Relaxed structures from a DFT study of the asymmetric 61.9° grain boundary (1 -5 5)/(-7 -1 1) (Σ17) in bcc Ta

They can include metastable forms and reference structures, such as a clean host or a free molecule. Learned potentials proposed many of the starting structures, and made any amorphous part.

A form of the boundary (Ta260), relaxed in r2SCAN:
260
Lattice="9.3474 0 -0.0073 2.3369 16.6885 0.0056 -0.0026 -3.8949 30.4094" pbc="T T T"
Ta 1.168 8.344 0
Ta 5.842 8.344 0
Ta 3.506 9.969 0.241
Ta 8.179 9.969 0.241
Ta 5.843 11.604 0.476
Ta 10.517 11.604 0.475
Ta 3.505 13.247 0.707
Ta 8.179 13.247 0.707
Ta 5.839 14.892 0.931
Ta 10.513 14.892 0.931
Ta 1.162 -0.148 1.158
Ta 5.836 -0.148 1.157
Ta 3.497 1.489 1.382
Ta 8.171 1.489 1.382
Ta 1.159 3.113 1.616
Ta 5.832 3.112 1.616
Ta 3.493 4.723 1.798
Ta 8.167 4.723 1.798
Ta 1.156 6.388 2.081
Ta 5.83 6.388 2.081
Ta 3.495 8.054 2.293
Ta 8.168 8.054 2.294
Ta 5.833 9.648 2.571
Ta 10.507 9.648 2.57
Ta 3.496 11.268 2.814
Ta 8.17 11.268 2.814
Ta 5.832 12.881 3.036
Ta 10.506 12.882 3.036
Ta 3.494 14.511 3.202
Ta 8.168 14.511 3.202
Ta 5.828 16.194 3.427
Ta 10.502 16.194 3.427
Ta 1.153 1.211 3.68
Ta 5.826 1.211 3.68
Ta 3.489 2.895 3.979
Ta 8.163 2.895 3.979
Ta 3.489 5.988 4.215
Ta 8.162 5.988 4.215
Ta 1.152 4.495 4.276
Ta 5.826 4.493 4.275
Ta 10.497 7.637 4.644
Ta 5.824 7.637 4.652
Ta 3.488 9.321 4.875
Ta 8.161 9.321 4.875
Ta 5.826 10.927 5.172
Ta 10.5 10.927 5.172
Ta 3.488 12.546 5.392
Ta 8.162 12.546 5.392
Ta 5.823 14.167 5.518
Ta 10.497 14.167 5.518
Ta 3.485 15.784 5.604
Ta 8.159 15.784 5.604
Ta 3.485 0.909 5.874
Ta 8.159 0.909 5.873
Ta 1.149 2.636 6.273
Ta 5.822 2.635 6.272
Ta 3.48 6.977 6.6
Ta 8.156 6.977 6.6
Ta 3.485 4.145 6.739
Ta 8.158 4.145 6.739
Ta 5.821 8.747 7.146
Ta 10.495 8.748 7.146
Ta 3.485 10.565 7.458
Ta 8.159 10.566 7.458
Ta 1.148 0.502 7.8
Ta 5.822 0.5 7.8
Ta 1.147 5.736 7.825
Ta 5.821 5.737 7.824
Ta 5.823 12.396 7.753
Ta 10.497 12.396 7.753
Ta 3.485 -0.994 7.91
Ta 8.16 -0.995 7.91
Ta 3.485 14.136 8.015
Ta 8.159 14.136 8.015
Ta 3.482 1.82 8.522
Ta 8.155 1.82 8.522
Ta 3.487 8.036 8.92
Ta 8.16 8.036 8.92
Ta 1.146 3.205 9.212
Ta 5.82 3.207 9.211
Ta 5.822 10.123 9.418
Ta 10.496 10.123 9.419
Ta 3.485 5.164 9.539
Ta 8.159 5.164 9.539
Ta 3.486 12.168 9.81
Ta 8.16 12.168 9.81
Ta 5.825 14.27 10.128
Ta 10.499 14.27 10.128
Ta 5.823 7.443 10.335
Ta 10.497 7.442 10.335
Ta 1.143 0.189 10.413
Ta 5.817 0.192 10.413
Ta 3.485 9.704 11.045
Ta 8.159 9.705 11.045
Ta 3.485 2.6 11.052
Ta 8.157 2.6 11.052
Ta 1.151 4.85 11.396
Ta 5.824 4.851 11.396
Ta 5.823 11.922 11.496
Ta 10.496 11.922 11.496
Ta 3.487 14.22 11.731
Ta 8.161 14.221 11.731
Ta 3.488 7.046 11.921
Ta 8.162 7.046 11.921
Ta 3.485 -0.157 12.009
Ta 8.159 -0.157 12.01
Ta 1.149 2.181 12.529
Ta 5.822 2.182 12.53
Ta 5.823 9.328 12.584
Ta 10.497 9.328 12.584
Ta 3.488 4.483 13.069
Ta 8.162 4.483 13.07
Ta 3.488 11.651 13.09
Ta 8.162 11.651 13.09
Ta 5.825 13.951 13.377
Ta 10.499 13.951 13.377
Ta 5.826 6.715 13.572
Ta 10.499 6.715 13.572
Ta 1.152 -0.472 13.653
Ta 5.826 -0.472 13.653
Ta 3.49 1.822 14.128
Ta 8.164 1.822 14.128
Ta 3.49 9.007 14.161
Ta 8.164 9.007 14.161
Ta 1.155 4.123 14.663
Ta 5.828 4.123 14.664
Ta 5.828 11.331 14.684
Ta 10.501 11.331 14.684
Ta 3.492 13.622 15.053
Ta 8.166 13.622 15.053
Ta 3.492 6.404 15.206
Ta 8.166 6.404 15.206
Ta 3.492 -0.815 15.358
Ta 8.166 -0.815 15.358
Ta 1.156 1.476 15.727
Ta 5.83 1.476 15.727
Ta 5.829 8.684 15.748
Ta 10.503 8.684 15.748
Ta 3.494 3.8 16.251
Ta 8.168 3.8 16.251
Ta 3.493 10.985 16.283
Ta 8.168 10.985 16.283
Ta 1.158 6.092 16.839
Ta 5.832 6.092 16.839
Ta 5.832 13.279 16.758
Ta 10.506 13.279 16.758
Ta 1.159 -1.144 17.034
Ta 5.833 -1.144 17.034
Ta 3.496 1.156 17.321
Ta 8.17 1.156 17.321
Ta 3.496 8.324 17.342
Ta 8.17 8.324 17.342
Ta 1.161 3.48 17.827
Ta 5.834 3.479 17.827
Ta 5.835 10.625 17.881
Ta 10.509 10.626 17.882
Ta 3.499 12.964 18.402
Ta 8.173 12.964 18.402
Ta 3.496 5.761 18.49
Ta 8.17 5.761 18.49
Ta 3.497 -1.414 18.68
Ta 8.17 -1.413 18.68
Ta 1.162 0.885 18.915
Ta 5.835 0.885 18.915
Ta 5.833 7.956 19.015
Ta 10.507 7.957 19.015
Ta 3.499 3.102 19.366
Ta 8.173 3.103 19.366
Ta 3.5 10.207 19.359
Ta 8.173 10.207 19.359
Ta 5.841 12.615 19.998
Ta 10.515 12.618 19.998
Ta 1.161 5.365 20.076
Ta 5.834 5.365 20.076
Ta 1.159 -1.463 20.283
Ta 5.833 -1.463 20.283
Ta 3.498 0.639 20.601
Ta 8.171 0.639 20.601
Ta 3.499 7.643 20.872
Ta 8.172 7.643 20.872
Ta 1.162 2.684 20.992
Ta 5.836 2.684 20.993
Ta 5.838 9.6 21.201
Ta 10.512 9.602 21.199
Ta 3.498 4.771 21.491
Ta 8.171 4.771 21.491
Ta 3.503 10.988 21.889
Ta 8.175 10.987 21.889
Ta 3.499 -1.329 22.396
Ta 8.173 -1.329 22.396
Ta 3.498 13.802 22.501
Ta 8.173 13.802 22.501
Ta 5.837 7.07 22.587
Ta 10.511 7.071 22.587
Ta 5.836 12.307 22.611
Ta 10.51 12.305 22.612
Ta 1.161 0.411 22.659
Ta 5.835 0.411 22.658
Ta 3.499 2.242 22.953
Ta 8.172 2.242 22.954
Ta 1.163 4.06 23.265
Ta 5.837 4.06 23.265
Ta 3.5 8.662 23.672
Ta 8.172 8.662 23.672
Ta 3.502 5.83 23.811
Ta 8.178 5.83 23.811
Ta 5.836 10.173 24.139
Ta 10.509 10.171 24.139
Ta 3.499 11.899 24.538
Ta 8.173 11.899 24.538
Ta 3.499 -2.977 24.807
Ta 8.173 -2.977 24.807
Ta 1.161 -1.359 24.893
Ta 5.834 -1.36 24.893
Ta 3.496 0.261 25.019
Ta 8.17 0.261 25.019
Ta 1.158 1.88 25.239
Ta 5.832 1.88 25.239
Ta 3.497 3.487 25.536
Ta 8.17 3.487 25.536
Ta 5.834 5.17 25.759
Ta 10.508 5.17 25.76
Ta 5.832 8.314 26.136
Ta 10.505 8.312 26.135
Ta 3.496 6.819 26.196
Ta 8.169 6.819 26.196
Ta 3.495 9.912 26.432
Ta 8.169 9.912 26.432
Ta 5.832 11.596 26.731
Ta 10.505 11.596 26.731
Ta 1.156 -3.387 26.984
Ta 5.83 -3.387 26.984
Ta 3.49 -1.704 27.21
Ta 8.164 -1.704 27.21
Ta 1.152 -0.074 27.375
Ta 5.826 -0.074 27.375
Ta 3.488 1.539 27.597
Ta 8.162 1.539 27.597
Ta 1.151 3.159 27.841
Ta 5.825 3.159 27.84
Ta 3.489 4.753 28.118
Ta 8.163 4.753 28.118
Ta 5.828 6.42 28.33
Ta 10.502 6.419 28.33
Ta 3.491 8.084 28.613
Ta 8.165 8.084 28.613
Ta 5.826 9.695 28.796
Ta 10.499 9.695 28.795
Ta 3.487 11.318 29.029
Ta 8.16 11.318 29.029
Ta 3.485 -3.734 29.248
Ta 8.159 -3.734 29.248
Ta 1.145 -2.085 29.48
Ta 5.819 -2.085 29.48
Ta 3.479 -0.44 29.704
Ta 8.152 -0.44 29.704
Ta 1.141 1.204 29.936
Ta 5.815 1.203 29.935
Ta 3.479 2.838 30.171
Ta 8.152 2.838 30.171
